Calculated properties

formula  system  functional  remark  ground-state Bader charge of Li [e]
zinc monoselenide  (Va_Se + Li_Zn) complex, charge -1, atom: Li with 3 Se at 2.47 Å, part of the defect  r²SCAN  the vacancy's electrons may be shared out unevenly  0.86